| Crystal | Theory | Remark | Result |
|---|---|---|---|
| trigonal CaZn2As2(10-11) deposited on tetragonal ZnCN2(110) | r2SCAN+rVV10 | - | ideal work of separation 0.560 J/m2; shortest distance across the interface 2.10 Å; interfacial dipole -0.438 eV |
| fcc Cu(111) deposited on rhombohedral MgB9N(0001) | r2SCAN+rVV10 | this method failed a lab check: work of separation | ideal work of separation 2.83 J/m2 |
| P42/ncm AuBr(001) on P63/mmc MoTe2(0001) | r2SCAN+rVV10 | - | ideal work of separation 0.233 J/m2; shortest distance across the interface 3.75 Å; interfacial dipole -0.0554 eV |
| P-3m1 Ge2As2Te5(0001) on Cmc21 K2S3(110) | r2SCAN+rVV10 | - | ideal work of separation 0.240 J/m2; shortest distance across the interface 3.28 Å; interfacial dipole 0.740 eV |
| sodalite-type Ca4Al6O13(100) deposited on cubic NaCl(100) | r2SCAN+rVV10 | - | ideal work of separation 0.689 J/m2; shortest distance across the interface 2.27 Å; interfacial dipole -0.116 eV |
| fcc Pt(111) deposited on monoclinic Nb2O5(100) | r2SCAN+rVV10 | this method failed a lab check: work of separation | ideal work of separation 1.25 J/m2 |
| P63/mmc TaS2(0001) on I41/a NbO2(100) | r2SCAN+rVV10 | this method failed a lab check: work of separation | ideal work of separation 0.525 J/m2 |
| double-layer Cu3Te2O6Br2 | r2SCAN+rVV10 | - | W_sep 0.267 J/m2; tangential interface stiffness (Kt) 18.1 GPa/nm; vertical gap between the layers' outermost atomic centres 2.16 Å |